## 6R-TaS2, Na atom occupying a Ta lattice site (site 2 of 2), sublattice concentration 1/8
optB86b-vdW results
remark: doubtful: it includes the strain energy of another functional's geometry
substitution energy: 3.69 eV

## Mg2BiPO6 (No. 63), Se atom occupying an O lattice site (4-fold site), sublattice concentration 1/24
SevenNet-0 (machine-learned potential) results
substitution energy: 4.29 eV

## Sr2SnO4 (P42/ncm), Hf substituting for Sn, 1 in 4
r²SCAN+rVV10 results
substitution energy: -5.59 eV

## SrPtCuZn (No. 160), Hg atom occupying a Zn lattice site, sublattice concentration 1/8
SevenNet-l3i5 (machine-learned potential) results
substitution energy: 0.64 eV

## CuGaCl2I2 (No. 1), Se atom occupying a Cl lattice site (site 1 of 2), sublattice concentration 1/12
r²SCAN+D4 results
remark: doubtful: it includes the strain energy of another functional's geometry
substitution energy: 1.75 eV

## LaGa2Al2 (No. 139), Sr atom occupying a La lattice site, sublattice concentration 1/9
HSE06 results
remark: doubtful: it includes the strain energy of another functional's geometry
substitution energy: 0.88 eV

## CdHgSe2 (No. 122), Bi atom occupying a Se lattice site, sublattice concentration 1/16
PET-MAD-S 1.6 (machine-learned potential) results
substitution energy: 1.86 eV

## NbTe4 (No. 15), Ca atom occupying a Nb lattice site, sublattice concentration 1/6
vdW-DF3-opt1 results
remark: doubtful
substitution energy: -0.74 eV